DFT results

[HSE06 ΔSCF on r2SCAN+rVV10 geometries] bare Cu2O(111), Al atom (in CH3AlCl; bonded to C and Cl, and to 2 O of the surface) of reacted AlMe2Cl (split into CH3AlCl (on Cu and O) and CH3O (with O from the slab, with no bond to the surface)), coverage 0.81 per nm² (remark: not checked against measurements; another termination may be more stable; the surface is metastable, as it has a lower form; other products may be lower): Al 2p3/2 core-level shift (CLS) referenced to Al coordinated by 2 C and Cl in the free AlMe2Cl molecule = -1.02 eV
[ωB97X-D3(BJ)] gas-phase silyl group transfer between NbBr₅ and Si₂Cl₆ producing Nb(SiCl₃)Br₄ and SiBrCl₃ (remark: an atom bridges the metal and another atom in the product): Nb-Si bond length in the first product (bond formed by the reaction) = 2.57 Å, MBO(Nb–Si) for the new bond in the first product = 0.92, Hirshfeld partial charge on the Nb atom of the first product = 0.51 e
[HSE06] α-aluminium oxide, Mg substitutional on Al next to a Ga substitutional on Al (MgAl–GaAl), charge 0, spin 1/2, about C1 symmetry, nucleus: Al with 6 O at 1.83 to 2.00 Å, 1.95 Å from the atom with the most spin: e²qQ/h of ²⁷Al = 3.67 MHz, asymmetry of the EFG tensor = 0.58, spin-up minus spin-down electron count in the atom's Voronoi cell = -0.006 electrons, PAW-sphere s spin population of the atom = -0.002 electrons, p-projected spin magnetization within the atom's PAW sphere = -0.003 electrons, d-projected spin magnetization within the atom's PAW sphere = -0.002 electrons
[HSE06] cubic Ga₃AlP₄ in P4̄3m, Sb substitutional on Al (SbAl), chemically ordered alloy: emission FWHM at 300 K for hole capture in charge state +1 = 0.30 eV
[r2SCAN+rVV10] bare Si(001)-2×1, band of the bend of GeH bonded to three Si (2 modes per cell) at the reacting site after the step NH3(g) → NH2* + H* (at neighbouring atoms of two dimers in one row (bare Ge and bare Ge)), in-plane cell area of 2.4 nm² (remark: the product may have lower forms): harmonic wave number of the lowest-energy mode in the band = 544 1/cm, highest harmonic normal-mode frequency within the band = 558 1/cm
[r2SCAN+rVV10] Si₀.₅Ge₀.₅(100)-(2×1), with one F on each dimer atom, etch step (*Ge)GeF3 + H(g) → *Ge• + GeHF3(g) (H• breaking the last Ge-Ge back bond; once the site has reacted with 2 F2), surface area of 1.22 nm² per cell (remark: this method missed its lab check on barriers; its electronic state is in doubt; no saddle was found; one random arrangement of the alloy; semilocal DFT tends to lower or remove radicals' barriers): overall energy barrier, desorption included (largest energy rise from any state to any later state) = 0.70 eV
[optB88-vdW//rev-vdW-DF2] NH₂NH adsorbed on Ru(0001) precovered with 1.3 cod per nm², 1.59 nm² cell, cod: 1,5-cyclooctadiene (remark: the same calculation in rev-vdW-DF2 missed its lab check on clean surfaces): ΔE_form (ref. NH₃(g) and H₂(g)) = 0.39 eV
[HSE06] polar orthorhombic hafnium dioxide in Pca2₁, Sc substitutional on Hf next to a F substitutional on O (ScHf–FO), charge -1, spin 1/2, on the O site with 3 Hf at a mean 2.10 Å, about C1 symmetry, nucleus: Hf with 6 O at 2.06 to 2.34 Å and 1 F at 2.32 Å, with the most spin (remark: hardly checked against measurements for such a metal; this charge is never the stable one; the electron may be partly the host's own; the orbital term is left out, and may be large; the isotropic part lacks core polarization): Hf-177 isotropic HFCC = 3.18 MHz, ¹⁷⁷Hf anisotropic hyperfine parameter b (A∥ = a + 2b) = 6.02 MHz
[HSE06] hafnium zirconate in Pc, Ge substitutional on Hf (GeHf), M_tot = 1 μ_B at q = -1, M_tot = 0 μ_B at q = -2 (remark: one charge is never the lowest (negative U); such energies were too low in their lab check): vertical luminescence energy for conduction-band electron capture, initial defect charge -1 = 0.76 eV, vertical photoionization energy for electron emission from charge state -2 = 3.30 eV
[r²SCAN] zinc monoselenide, Se antisite on the Zn site (SeZn), M_tot = 0 μ_B at q = 0, M_tot = 1 μ_B at q = -1 (remark: a lower electronic state was found; one vibration describes it poorly; from an extrapolated curve; such barriers missed their lab check, and real ones can be far lower): non-radiative electron-capture barrier by Marcus theory, starting from charge state 0 = 0.09 eV, classical hole trapping barrier from configuration-coordinate potential energy curves, defect charge -1 before capture = 0.21 eV, Marcus barrier for valence-band hole capture by the -1 charge state = 0.09 eV
[ωB97M-V/SMD//B3LYP-D4] hydrolysis of the Ti–O bond in the TiO₂ cluster model Ti(OH)₃-OTi(OH)₃ by H2O in aqueous solution, hydrolysis in pure H₂O, 2 explicit waters in addition to the reactants (remark: this method missed its lab check; includes the metal's uptake of water; the metal may hold too few waters; forms with a further bridge, which can be much lower, were left out): electronic energy of the reactant complex relative to the isolated reactants = -65.5 kJ/mol, electronic energy of the Ti–O bond-breaking TS with respect to the isolated reactants = -23.5 kJ/mol, electronic energy of the post-reaction complex with respect to the separated reactants = -34.4 kJ/mol
[RPBE on r2SCAN geometries] cubic tantalum(IV) carbide in Fm3̄m, Mg substitutional on Ta (MgTa) (remark: not checked against measurements): solution energy of Mg relative to bulk Mg and bulk Ta = 1.32 eV
[PW6B95-D3(BJ)//ωB97X-D3(BJ)] the reactant complex of the gas-phase protolysis BBr2OCH3 + CH3OH → BBr(OCH3)2 + HBr, singlet (remark: not checked against measurements): relative enthalpy at 298 K (vs. separated reactants) = -25.5 kJ/mol
[RPBE on rescaled r2SCAN geometries] orthorhombic Cu₃Al in Pmmn, freestanding [100]-oriented nanowire, 0.94 nm in diameter,, 24 atoms per axial period (Al₆Cu₁₈), setting with b longer than a (remark: not checked against measurements): energy per atom relative to the bulk crystal at 0 K = 0.435 eV per atom, excess energy normalized by the nominal surface area at 0 K = 1.29 J/m^2
[HSE06] 4H-SiC in P63mc, Si on C's site next to interstitial F, in its lowest form at each charge (remark: not checked against measurements): defect level E(+3/+1) − Ev, hydrostatic strain with ΔV/V₀ = -1.5% = 0.747 eV, defect level E(+3/+1) − Ev, hydrostatic strain with ΔV/V₀ = +1.5% = 0.642 eV, Fermi level above EV at which the stable charge state changes between +3 and +1, with -2% biaxial strain in the (001) plane = 0.454 eV, Fermi level above EV at which the stable charge state changes between +3 and +1, with +2% biaxial strain in the (001) plane = 0.769 eV, (+3/+1) charge transition level above the VBM at -1% strain under uniaxial stress along [100], most favorable defect orientation = 0.606 eV, (+3/+1) charge transition level above the VBM at +1% strain under uniaxial stress along [100], most favorable defect orientation = 0.694 eV
[TASK] nitrogen on the oxygen site near the interface of a-Al₂O₃ on a-InGaZn₄O₇, d = 0.8 Å from interface 1 into a-Al₂O₃, first shell 2 Al / 1 Zn (remark: one site in one model; shallow levels aren't counted): q(EF = E_VBM), a-InGaZn₄O₇ = 0.00 e, q(EF = E_CBM), a-InGaZn₄O₇ = -1 e